## low-k organosilicate glass (SiCOH) with a 1:3 CH3:Si ratio (Si<sub>30</sub>C<sub>10</sub>O<sub>55</sub>H<sub>30</sub> supercell), reaction Si-O + HBr → Si-Br + H-O of one molecule with one Si-O bond, lowest value found among bonds of this type
rev-vdW-DF2 on r²SCAN+rVV10 geometries results
remark: barely checked against measurements; the glass is a bond-switching model; probably about 0.2 eV too low, to judge by coupled cluster on molecules; the attacked bond doesn't fully break
transition-state energy relative to the gas-phase molecule and pristine glass: 0.69 eV

## LaAlO<sub>3</sub> (amorphous), reaction Al-O + NH3 → Al-NH2 + H-O of one molecule with one Al-O bond, lowest value found among bonds of this type
PBE0-D3(BJ) on r²SCAN+rVV10 geometries results
remark: barely checked against measurements; a learned potential made the glass; probably about 0.2 eV too low, to judge by coupled cluster on molecules; the search is unsure in glasses with a metal
transition-state energy relative to the gas-phase molecule and pristine glass: -0.17 eV

## densified amorphous SiO2, reaction Si-O + HCl → Si-Cl + H-O of one molecule with one Si-O bond, at one 1.62 Å bond picked as typical, with the attacked Si bonded to 4 O, and the leaving O to 2 Si at an angle of 137° to the bond
rev-vdW-DF2 on r²SCAN+rVV10 geometries results
remark: barely checked against measurements; the glass is a bond-switching model; probably about 0.2 eV too low, to judge by coupled cluster on molecules; the highest of 2 saddles
transition-state energy relative to the gas-phase molecule and pristine glass: 2.60 eV
E<sub>a</sub> (from the molecule's lowest state next to the bond): 1.24 eV

## amorphous Si4O5N2, reaction Si-O + H2 → Si-H + H-O of one molecule with one Si-O bond, mean over 3 typical bonds
r²SCAN+rVV10 results
remark: barely checked against measurements; a learned potential made the glass; probably about 0.2 eV too low, to judge by coupled cluster on molecules; at some sites the attacked bond doesn't fully break
transition-state energy relative to the gas-phase molecule and pristine glass: 2.65 eV
E<sub>a</sub> (from the molecule's lowest state next to the bond): 2.68 eV